Simulation summary

Q: What does r2SCAN meta-GGA give for GdCuZn2P3 (P63/mmc, No. 194) (remark: the magnetic order is undecided)?
A: The largest atomic moment is 6.98 μB, the magnetisation is 0.61 T, the size of the spin polarisation at Fermi level is 14 % and the lead of parallel spins over the best other order is 2 meV per magnetic atom.

Task: estimate the r2SCAN meta-GGA result for GdPt2Al (Pnma, No. 62) (remark: the magnetic order is undecided).
Answer: largest atomic moment 7.07 μB, magnetisation 0.00 T, size of the spin polarisation at Fermi level 0.0 % and lead of parallel spins over the best other order -1 meV per magnetic atom

Q: What does r2SCAN meta-GGA give for Ti2NbO3 (P-62m)?
A: The largest atomic moment is 0.33 μB, the magnetisation is 0.00 T, the size of the spin polarisation at Fermi level is 0.0 % and the lead of parallel spins over the best other order is -5 meV per magnetic atom.

Task: estimate the r2SCAN meta-GGA result for KCa2CuO2Cl3 (P4/nmm, No. 129).
Answer: largest atomic moment 0.51 μB, magnetisation 0.00 T and lead of parallel spins over the best other order -90 meV per magnetic atom

Q: What does r2SCAN meta-GGA give for MnPt(CN)2 (I-4m2, No. 119)?
A: The largest atomic moment is 3.70 μB, the magnetisation is 0.00 T, the size of the spin polarisation at Fermi level is 0.0 % and the lead of parallel spins over the best other order is -184.4 meV per magnetic atom.

Q: What does r2SCAN meta-GGA give for SrNiIr (Imma)?
A: The largest atomic moment is 0.30 μB, the magnetisation is 0.07 T, the size of the spin polarisation at Fermi level is 4 % and the lead of parallel spins over the best other order is 6 meV per magnetic atom.

Task: estimate the r2SCAN+U result for NaLiV2O4 (C2/m).
Answer: largest atomic moment 1.50 μB, magnetisation 0.00 T and lead of parallel spins over the best other order -48 meV per magnetic atom

Q: What does r2SCAN meta-GGA give for LiMn2AgAs2 (P4/nmm)?
A: The largest atomic moment is 4.01 μB, the magnetisation is 0.00 T and the lead of parallel spins over the best other order is -404.4 meV per magnetic atom.

Task: estimate the r2SCAN+U result for Li2Mn3GaO8 (C2/m).
Answer: largest atomic moment 3.37 μB, magnetisation 0.00 T and lead of parallel spins over the best other order -2 meV per magnetic atom

Q: What does r2SCAN meta-GGA give for EuCO3 (R-3c, No. 167)?
A: The largest atomic moment is 6.76 μB, the magnetisation is 1.14 T and the lead of parallel spins over the best other order is 2 meV per magnetic atom.

Task: estimate the r2SCAN+rVV10 result for Ba3CrSbO3 (P63/m, No. 176).
Answer: largest atomic moment 2.25 μB, magnetisation 0.00 T and lead of parallel spins over the best other order -270 meV per magnetic atom

Q: What does r2SCAN meta-GGA give for LiCoSe (Pmma, No. 51)?
A: The largest atomic moment is 1.89 μB, the magnetisation is 0.00 T, the size of the spin polarisation at Fermi level is 0.0 % and the lead of parallel spins over the best other order is -10.1 meV per magnetic atom.

Q: What does r2SCAN meta-GGA give for NaCoN (Cmcm)?
A: The largest atomic moment is 1.83 μB, the magnetisation is 0.00 T and the lead of parallel spins over the best other order is -179.3 meV per magnetic atom.

Task: estimate the r2SCAN+rVV10 result for Ni2Se3S (R-3).
Answer: largest atomic moment 1.25 μB, magnetisation 0.00 T and lead of parallel spins over the best other order -115 meV per magnetic atom

Task: estimate the r2SCAN meta-GGA result for Mn2Ni4GaGe (P4/mmm).
Answer: largest atomic moment 3.67 μB, magnetisation 1.12 T, size of the spin polarisation at Fermi level 24 % and lead of parallel spins over the best other order 96 meV per magnetic atom

Task: estimate the r2SCAN meta-GGA result for KMnFeAs2 (Cccm, No. 66).
Answer: largest atomic moment 3.85 μB and magnetisation 0.00 T